Relaxed structures from a DFT study of interstitial H at the ⟨100⟩ edge dislocation in Mo (Im-3m)

They can include metastable forms and reference structures, such as a clean host or a free molecule. Learned potentials proposed many of the starting structures, and made any amorphous part.

The defect in the dipole's cell (HMo588), relaxed in PBEsol with the first 384 atoms held:
589
Lattice="33.1361 0 0 0.0801 30.9729 2.2131 0 0 8.8525" pbc="T T T"
Mo 2.434 0.115 2.214
Mo 5.752 0.269 2.214
Mo 12.323 0.321 2.215
Mo 9.05 0.395 2.215
Mo 30.522 2.029 2.214
Mo 0.67 2.172 2.214
Mo 3.99 2.324 2.214
Mo 14.122 2.3 2.215
Mo 7.349 2.524 2.214
Mo 10.694 2.629 2.215
Mo 19.206 4.133 2.215
Mo 28.83 4.128 2.214
Mo 15.973 4.303 2.215
Mo 32.056 4.253 2.214
Mo 2.166 4.386 2.214
Mo 5.458 4.538 2.214
Mo 12.685 4.525 2.216
Mo 8.857 4.796 2.215
Mo 24.039 6.228 2.215
Mo 20.884 6.273 2.215
Mo 27.196 6.273 2.215
Mo 17.724 6.394 2.215
Mo 30.359 6.372 2.214
Mo 0.39 6.494 2.215
Mo 3.573 6.622 2.215
Mo 11.289 6.626 2.218
Mo 14.548 6.554 2.215
Mo 6.757 6.777 2.215
Mo 19.416 8.543 2.215
Mo 22.511 8.459 2.215
Mo 25.614 8.457 2.215
Mo 28.721 8.528 2.214
Mo 31.82 8.642 2.214
Mo 16.344 8.687 2.215
Mo 1.76 8.773 2.214
Mo 13.34 8.846 2.216
Mo 4.787 8.926 2.214
Mo 7.712 9.121 2.216
Mo 10.466 9.086 2.216
Mo 21.018 10.728 2.215
Mo 24.078 10.677 2.214
Mo 27.144 10.715 2.214
Mo 30.202 10.817 2.214
Mo 17.98 10.856 2.215
Mo 0.104 10.951 2.214
Mo 14.979 11.032 2.215
Mo 3.113 11.105 2.214
Mo 12.019 11.245 2.215
Mo 6.087 11.284 2.215
Mo 9.059 11.44 2.216
Mo 22.566 12.93 2.214
Mo 25.606 12.921 2.214
Mo 19.54 13.039 2.215
Mo 28.644 13.005 2.214
Mo 31.664 13.139 2.214
Mo 16.539 13.212 2.215
Mo 1.531 13.295 2.214
Mo 13.554 13.409 2.215
Mo 4.524 13.46 2.214
Mo 7.526 13.598 2.215
Mo 10.556 13.59 2.215
Mo 30.127 15.33 2.214
Mo 18.055 15.391 2.215
Mo 33.128 15.487 2.214
Mo 2.993 15.645 2.214
Mo 15.066 15.583 2.214
Mo 6.005 15.781 2.215
Mo 9.036 15.83 2.215
Mo 12.066 15.757 2.214
Mo 31.589 17.68 2.214
Mo 1.456 17.835 2.215
Mo 13.58 17.935 2.214
Mo 4.477 17.969 2.215
Mo 10.555 18.044 2.214
Mo 7.514 18.054 2.215
Mo 33.016 20.023 2.215
Mo 2.918 20.157 2.215
Mo 12.102 20.246 2.214
Mo 5.977 20.26 2.215
Mo 9.043 20.297 2.214
Mo 1.3 22.333 2.214
Mo 4.4 22.446 2.214
Mo 7.506 22.517 2.214
Mo 10.61 22.515 2.213
Mo 2.761 24.602 2.214
Mo 5.925 24.702 2.214
Mo 9.081 24.747 2.214
Mo 12.236 24.702 2.214
Mo 1.064 26.721 2.214
Mo 4.29 26.847 2.214
Mo 7.504 26.938 2.214
Mo 10.705 26.945 2.214
Mo 2.599 28.945 2.214
Mo 5.874 29.08 2.214
Mo 12.366 29.101 2.214
Mo 9.124 29.161 2.214
Mo 0.778 0.038 4.427
Mo 4.091 0.192 4.427
Mo 13.983 0.196 4.428
Mo 7.407 0.346 4.428
Mo 10.68 0.395 4.428
Mo 32.161 2.1 4.427
Mo 2.322 2.247 4.427
Mo 15.801 2.174 4.428
Mo 5.661 2.414 4.427
Mo 12.339 2.514 4.428
Mo 9 2.595 4.428
Mo 27.222 4.077 4.428
Mo 17.583 4.215 4.428
Mo 30.44 4.188 4.428
Mo 0.538 4.319 4.428
Mo 14.342 4.405 4.428
Mo 3.791 4.456 4.427
Mo 7.144 4.661 4.428
Mo 10.455 4.899 4.429
Mo 22.459 6.238 4.428
Mo 25.615 6.241 4.428
Mo 19.301 6.326 4.428
Mo 28.774 6.317 4.427
Mo 31.938 6.432 4.428
Mo 16.128 6.475 4.428
Mo 1.97 6.557 4.427
Mo 12.932 6.615 4.43
Mo 5.148 6.69 4.428
Mo 8.415 6.878 4.427
Mo 24.06 8.447 4.428
Mo 20.96 8.493 4.428
Mo 27.167 8.486 4.428
Mo 17.872 8.609 4.428
Mo 30.271 8.582 4.427
Mo 0.225 8.705 4.427
Mo 3.281 8.844 4.428
Mo 14.824 8.769 4.429
Mo 11.86 8.926 4.429
Mo 6.259 9.002 4.428
Mo 9.098 9.301 4.43
Mo 22.546 10.692 4.428
Mo 25.611 10.685 4.427
Mo 19.496 10.786 4.428
Mo 28.675 10.76 4.427
Mo 16.474 10.94 4.428
Mo 31.725 10.88 4.427
Mo 1.613 11.026 4.427
Mo 13.495 11.123 4.428
Mo 4.602 11.191 4.428
Mo 7.555 11.398 4.428
Mo 10.557 11.389 4.429
Mo 24.086 12.912 4.427
Mo 21.05 12.973 4.428
Mo 27.127 12.953 4.427
Mo 18.036 13.118 4.428
Mo 30.156 13.068 4.427
Mo 0.031 13.216 4.427
Mo 15.046 13.31 4.428
Mo 3.028 13.378 4.427
Mo 6.022 13.54 4.428
Mo 12.062 13.508 4.428
Mo 9.043 13.622 4.428
Mo 28.623 15.259 4.427
Mo 31.628 15.407 4.428
Mo 16.56 15.487 4.427
Mo 1.492 15.567 4.427
Mo 4.498 15.715 4.428
Mo 13.567 15.676 4.427
Mo 7.518 15.821 4.428
Mo 10.553 15.811 4.428
Mo 33.089 17.759 4.428
Mo 2.965 17.906 4.428
Mo 5.994 18.022 4.428
Mo 12.071 18.002 4.427
Mo 9.035 18.062 4.428
Mo 1.396 20.094 4.428
Mo 4.446 20.214 4.428
Mo 7.51 20.289 4.427
Mo 10.575 20.283 4.427
Mo 2.85 22.392 4.428
Mo 5.954 22.488 4.427
Mo 9.06 22.527 4.427
Mo 12.161 22.481 4.427
Mo 1.182 24.542 4.427
Mo 4.346 24.657 4.427
Mo 7.506 24.734 4.427
Mo 10.661 24.736 4.427
Mo 2.68 26.786 4.427
Mo 5.898 26.898 4.427
Mo 12.31 26.905 4.427
Mo 9.107 26.956 4.427
Mo 0.96 28.874 4.427
Mo 4.24 29.016 4.427
Mo 7.503 29.132 4.427
Mo 10.745 29.151 4.428
Mo 32.342 30.936 4.427
Mo 2.434 0.115 6.641
Mo 5.753 0.269 6.64
Mo 12.323 0.321 6.641
Mo 9.05 0.395 6.641
Mo 30.522 2.029 6.641
Mo 0.67 2.172 6.641
Mo 3.99 2.324 6.64
Mo 14.122 2.3 6.641
Mo 7.349 2.524 6.641
Mo 10.694 2.629 6.641
Mo 19.206 4.133 6.641
Mo 28.83 4.128 6.641
Mo 15.973 4.303 6.641
Mo 32.056 4.253 6.641
Mo 2.166 4.386 6.641
Mo 5.458 4.538 6.64
Mo 12.685 4.525 6.642
Mo 8.857 4.797 6.641
Mo 24.039 6.228 6.641
Mo 20.884 6.273 6.641
Mo 27.196 6.273 6.641
Mo 17.724 6.394 6.641
Mo 30.359 6.372 6.64
Mo 0.39 6.494 6.641
Mo 3.573 6.622 6.641
Mo 11.289 6.626 6.643
Mo 14.548 6.554 6.642
Mo 6.757 6.777 6.641
Mo 19.416 8.543 6.641
Mo 22.511 8.459 6.641
Mo 25.614 8.457 6.641
Mo 28.721 8.528 6.641
Mo 31.82 8.642 6.64
Mo 16.344 8.687 6.642
Mo 1.76 8.773 6.64
Mo 13.34 8.846 6.643
Mo 4.787 8.926 6.641
Mo 7.712 9.121 6.642
Mo 10.466 9.086 6.643
Mo 21.018 10.728 6.641
Mo 24.078 10.677 6.641
Mo 27.144 10.715 6.64
Mo 30.202 10.817 6.64
Mo 17.98 10.856 6.641
Mo 0.104 10.951 6.64
Mo 14.979 11.032 6.641
Mo 3.113 11.105 6.64
Mo 12.019 11.245 6.641
Mo 6.087 11.284 6.641
Mo 9.059 11.44 6.642
Mo 22.566 12.93 6.641
Mo 25.606 12.921 6.64
Mo 19.54 13.039 6.641
Mo 28.644 13.005 6.64
Mo 31.664 13.139 6.64
Mo 16.539 13.212 6.641
Mo 1.531 13.295 6.64
Mo 13.554 13.409 6.641
Mo 4.524 13.46 6.64
Mo 7.526 13.598 6.641
Mo 10.556 13.59 6.641
Mo 30.127 15.33 6.64
Mo 18.055 15.391 6.641
Mo 33.128 15.487 6.64
Mo 2.993 15.645 6.641
Mo 15.066 15.583 6.64
Mo 6.005 15.781 6.641
Mo 9.036 15.83 6.641
Mo 12.066 15.757 6.641
Mo 31.589 17.68 6.641
Mo 1.456 17.835 6.641
Mo 13.58 17.935 6.64
Mo 4.477 17.969 6.641
Mo 10.555 18.044 6.64
Mo 7.514 18.054 6.641
Mo 33.016 20.023 6.641
Mo 2.918 20.157 6.641
Mo 12.102 20.246 6.64
Mo 5.977 20.26 6.641
Mo 9.043 20.297 6.64
Mo 1.3 22.333 6.641
Mo 4.4 22.446 6.641
Mo 7.506 22.517 6.64
Mo 10.61 22.515 6.64
Mo 2.761 24.602 6.641
Mo 5.925 24.702 6.64
Mo 9.081 24.747 6.64
Mo 12.236 24.702 6.64
Mo 1.064 26.721 6.64
Mo 4.29 26.847 6.64
Mo 7.504 26.938 6.64
Mo 10.705 26.945 6.64
Mo 2.599 28.945 6.64
Mo 5.874 29.08 6.64
Mo 12.366 29.101 6.641
Mo 9.124 29.161 6.64
Mo 0.778 0.038 8.854
Mo 4.091 0.192 8.854
Mo 13.983 0.196 8.854
Mo 7.407 0.346 8.854
Mo 10.68 0.395 8.855
Mo 32.161 2.1 8.854
Mo 2.322 2.247 8.854
Mo 15.801 2.174 8.855
Mo 5.661 2.414 8.854
Mo 12.339 2.514 8.855
Mo 9 2.595 8.855
Mo 27.222 4.077 8.854
Mo 17.583 4.215 8.854
Mo 30.44 4.188 8.854
Mo 0.538 4.319 8.854
Mo 14.341 4.405 8.855
Mo 3.791 4.456 8.854
Mo 7.144 4.661 8.855
Mo 10.456 4.897 8.856
Mo 22.459 6.238 8.855
Mo 25.615 6.241 8.855
Mo 19.301 6.326 8.855
Mo 28.774 6.317 8.854
Mo 31.938 6.432 8.855
Mo 16.128 6.475 8.855
Mo 1.97 6.557 8.854
Mo 12.932 6.615 8.857
Mo 5.148 6.69 8.855
Mo 8.415 6.878 8.854
Mo 24.06 8.447 8.855
Mo 20.96 8.493 8.855
Mo 27.167 8.486 8.854
Mo 17.872 8.609 8.855
Mo 30.271 8.582 8.854
Mo 0.225 8.705 8.854
Mo 3.281 8.844 8.854
Mo 14.824 8.769 8.856
Mo 11.86 8.926 8.856
Mo 6.259 9.002 8.855
Mo 9.098 9.301 8.856
Mo 22.546 10.692 8.854
Mo 25.611 10.685 8.854
Mo 19.496 10.786 8.855
Mo 28.675 10.76 8.854
Mo 16.474 10.94 8.855
Mo 31.725 10.88 8.854
Mo 1.613 11.026 8.854
Mo 13.495 11.123 8.855
Mo 4.602 11.192 8.854
Mo 7.555 11.398 8.854
Mo 10.557 11.389 8.855
Mo 24.086 12.912 8.854
Mo 21.05 12.973 8.854
Mo 27.127 12.953 8.854
Mo 18.036 13.118 8.855
Mo 30.156 13.068 8.854
Mo 0.031 13.216 8.854
Mo 15.046 13.31 8.855
Mo 3.028 13.378 8.854
Mo 6.022 13.54 8.855
Mo 12.062 13.508 8.855
Mo 9.043 13.622 8.855
Mo 28.623 15.259 8.854
Mo 31.628 15.407 8.854
Mo 16.56 15.487 8.854
Mo 1.492 15.567 8.854
Mo 4.498 15.715 8.855
Mo 13.567 15.676 8.854
Mo 7.518 15.821 8.855
Mo 10.553 15.811 8.854
Mo 33.089 17.759 8.855
Mo 2.965 17.906 8.854
Mo 5.994 18.022 8.855
Mo 12.071 18.002 8.854
Mo 9.035 18.062 8.854
Mo 1.396 20.094 8.855
Mo 4.446 20.214 8.854
Mo 7.51 20.289 8.854
Mo 10.575 20.283 8.854
Mo 2.85 22.392 8.854
Mo 5.954 22.488 8.854
Mo 9.06 22.527 8.854
Mo 12.161 22.481 8.854
Mo 1.182 24.542 8.854
Mo 4.346 24.657 8.854
Mo 7.506 24.734 8.854
Mo 10.661 24.736 8.853
Mo 2.68 26.786 8.854
Mo 5.898 26.898 8.854
Mo 12.31 26.905 8.854
Mo 9.107 26.956 8.854
Mo 0.96 28.874 8.854
Mo 4.24 29.016 8.854
Mo 7.503 29.132 8.854
Mo 10.745 29.151 8.854
Mo 32.342 30.936 8.854
Mo 15.677 0.063 2.215
Mo 23.997 1.814 2.215
Mo 20.755 1.879 2.214
Mo 27.246 1.894 2.215
Mo 17.47 2.064 2.214
Mo 22.417 4.03 2.215
Mo 25.618 4.036 2.215
Mo 24.085 15.145 2.214
Mo 21.056 15.217 2.214
Mo 27.115 15.194 2.214
Mo 22.566 17.384 2.213
Mo 25.594 17.378 2.214
Mo 28.596 17.514 2.215
Mo 19.566 17.562 2.213
Mo 16.58 17.761 2.213
Mo 24.063 19.539 2.212
Mo 21.1 19.722 2.212
Mo 27.035 19.691 2.215
Mo 18.138 19.937 2.213
Mo 30.008 19.869 2.215
Mo 15.138 20.118 2.213
Mo 22.654 21.883 2.209
Mo 25.412 21.854 2.217
Mo 28.337 22.047 2.216
Mo 19.776 22.117 2.21
Mo 31.362 22.201 2.215
Mo 16.772 22.285 2.212
Mo 13.703 22.431 2.213
Mo 26.378 24.195 2.221
Mo 21.811 24.321 2.23
Mo 18.566 24.416 2.211
Mo 29.555 24.351 2.215
Mo 32.732 24.48 2.215
Mo 15.395 24.58 2.213
Mo 24.213 26.165 2.207
Mo 20.442 26.44 2.218
Mo 27.672 26.437 2.217
Mo 30.956 26.589 2.215
Mo 17.154 26.67 2.214
Mo 13.916 26.842 2.213
Mo 22.42 28.36 2.223
Mo 25.757 28.441 2.214
Mo 19.006 28.674 2.214
Mo 29.131 28.652 2.215
Mo 32.451 28.803 2.214
Mo 15.653 28.91 2.214
Mo 24.071 30.579 2.214
Mo 20.795 30.663 2.218
Mo 27.365 30.703 2.216
Mo 17.444 30.912 2.214
Mo 30.686 30.86 2.215
Mo 22.377 1.827 4.428
Mo 25.617 1.841 4.428
Mo 19.116 1.964 4.426
Mo 28.88 1.958 4.428
Mo 24.014 4.019 4.428
Mo 20.812 4.07 4.428
Mo 22.568 15.164 4.427
Mo 25.603 15.155 4.427
Mo 19.554 15.297 4.427
Mo 24.079 17.354 4.427
Mo 27.098 17.435 4.427
Mo 21.059 17.464 4.426
Mo 30.093 17.596 4.428
Mo 18.074 17.66 4.426
Mo 15.084 17.855 4.427
Mo 22.565 19.584 4.425
Mo 25.564 19.582 4.429
Mo 19.623 19.842 4.425
Mo 28.519 19.782 4.428
Mo 31.508 19.949 4.428
Mo 16.644 20.031 4.426
Mo 13.623 20.188 4.427
Mo 24.019 21.687 4.426
Mo 21.252 22.029 4.42
Mo 26.864 21.97 4.429
Mo 29.842 22.13 4.429
Mo 18.291 22.2 4.424
Mo 32.897 22.269 4.428
Mo 15.246 22.364 4.426
Mo 24.727 24.103 4.42
Mo 20.173 24.345 4.416
Mo 27.981 24.283 4.429
Mo 31.153 24.417 4.428
Mo 16.987 24.497 4.426
Mo 13.818 24.649 4.426
Mo 22.64 26.089 4.425
Mo 25.985 26.312 4.427
Mo 29.33 26.519 4.427
Mo 18.779 26.567 4.424
Mo 32.584 26.655 4.427
Mo 15.538 26.76 4.426
Mo 24.116 28.369 4.43
Mo 20.776 28.466 4.429
Mo 27.457 28.559 4.429
Mo 30.799 28.728 4.428
Mo 17.322 28.801 4.426
Mo 14.005 29.014 4.428
Mo 22.441 30.585 4.43
Mo 25.713 30.626 4.426
Mo 19.136 30.782 4.427
Mo 29.027 30.782 4.428
Mo 15.677 0.062 6.641
Mo 23.998 1.815 6.641
Mo 20.755 1.877 6.641
Mo 27.246 1.894 6.642
Mo 17.471 2.064 6.641
Mo 22.417 4.031 6.641
Mo 25.617 4.036 6.641
Mo 24.085 15.145 6.64
Mo 21.056 15.216 6.64
Mo 27.115 15.194 6.64
Mo 22.566 17.383 6.639
Mo 25.595 17.378 6.641
Mo 28.596 17.514 6.641
Mo 19.566 17.56 6.639
Mo 16.58 17.761 6.639
Mo 24.062 19.537 6.641
Mo 21.098 19.72 6.639
Mo 27.034 19.693 6.642
Mo 18.137 19.937 6.638
Mo 30.008 19.868 6.641
Mo 15.138 20.118 6.64
Mo 22.644 21.866 6.635
Mo 25.408 21.858 6.637
Mo 28.337 22.045 6.642
Mo 19.772 22.119 6.637
Mo 31.362 22.201 6.641
Mo 16.771 22.285 6.639
Mo 13.703 22.431 6.639
Mo 26.383 24.191 6.641
Mo 21.786 24.308 6.596
Mo 18.563 24.415 6.638
Mo 29.552 24.351 6.641
Mo 32.731 24.48 6.641
Mo 15.395 24.581 6.639
Mo 24.29 26.179 6.631
Mo 20.422 26.442 6.63
Mo 27.672 26.436 6.643
Mo 30.956 26.588 6.641
Mo 17.151 26.671 6.64
Mo 13.915 26.842 6.64
Mo 22.423 28.35 6.637
Mo 25.774 28.451 6.643
Mo 19.002 28.677 6.64
Mo 29.133 28.651 6.641
Mo 32.451 28.803 6.641
Mo 15.653 28.91 6.64
Mo 24.071 30.578 6.641
Mo 20.794 30.664 6.636
Mo 27.367 30.705 6.641
Mo 17.444 30.912 6.64
Mo 30.686 30.86 6.641
H 23.304 24.884 7.745
Mo 24.026 21.692 8.85
Mo 22.377 1.826 8.854
Mo 25.618 1.842 8.854
Mo 19.116 1.964 8.855
Mo 28.88 1.958 8.854
Mo 24.014 4.019 8.854
Mo 20.811 4.07 8.854
Mo 22.568 15.164 8.853
Mo 25.603 15.154 8.854
Mo 19.554 15.297 8.854
Mo 24.078 17.354 8.854
Mo 27.098 17.434 8.854
Mo 21.059 17.464 8.852
Mo 30.093 17.596 8.855
Mo 18.073 17.661 8.853
Mo 15.084 17.855 8.853
Mo 22.566 19.584 8.852
Mo 25.565 19.582 8.853
Mo 19.623 19.843 8.851
Mo 28.52 19.78 8.854
Mo 31.509 19.948 8.854
Mo 16.644 20.031 8.853
Mo 13.623 20.188 8.853
Mo 21.254 22.024 8.852
Mo 26.866 21.97 8.853
Mo 29.842 22.129 8.854
Mo 18.29 22.198 8.851
Mo 32.896 22.269 8.854
Mo 15.246 22.365 8.852
Mo 24.753 24.107 8.892
Mo 20.175 24.335 8.853
Mo 27.984 24.281 8.855
Mo 31.154 24.418 8.855
Mo 16.995 24.499 8.853
Mo 13.82 24.649 8.852
Mo 22.445 26.192 8.883
Mo 26.017 26.32 8.861
Mo 29.334 26.519 8.855
Mo 18.8 26.564 8.852
Mo 32.584 26.656 8.854
Mo 15.542 26.76 8.853
Mo 24.104 28.369 8.851
Mo 20.756 28.493 8.851
Mo 27.46 28.563 8.855
Mo 30.799 28.729 8.854
Mo 17.326 28.799 8.853
Mo 14.006 29.013 8.854
Mo 22.439 30.586 8.854
Mo 25.711 30.625 8.857
Mo 19.134 30.785 8.854
Mo 29.027 30.782 8.854
